Computed values

Ru(chd)(CO)3 adsorbed on Ru(0001) precovered with 3.8 CO per nm², 1.59 nm² cell, chd: 1,3-cyclohexadiene / RPBE//rev-vdW-DF2 (remark: the same calculation in rev-vdW-DF2 missed its lab check on clean surfaces) / binding energy to the surface (negative if bound): -0.81 eV / E_ads − E_ads(clean surface), positive if weaker: 0.39 eV
Ge(100)-(2×1) with one OH and one H on each dimer (OH all on the same side of the row) and adsorbed ClF3, molecular adsorbate, areal density 0.78 nm⁻² / ωB97M-V//r2SCAN+rVV10 (remark: not checked against measurements; at best metastable, as a reacted form is lower in r2SCAN+rVV10) / ΔE_ads (negative means binding): -0.55 eV
adsorbed CH3 on dmap-precovered (2.4 nm⁻²) Al/Ni-terminated NiAl(110), 1.64 nm² cell, dmap: 1-dimethylamino-2-propoxide / RPBE//rev-vdW-DF2 (remark: the same calculation in rev-vdW-DF2 missed its lab check on clean surfaces; the layer rearranges into a lower form than its reference) / binding energy to the surface (negative if bound): -0.74 eV
CpZr(NMe₂)₃ on bare Ta(110), molecular adsorbate, areal density 0.81 nm⁻² / vdW-DF2 (remark: the same calculation in r2SCAN+rVV10 missed its lab check; partly dissociated, with a bond stretched by over 18%; at best metastable, as a reacted form is lower in r2SCAN+rVV10) / ΔE_ads (negative means binding): -1.58 eV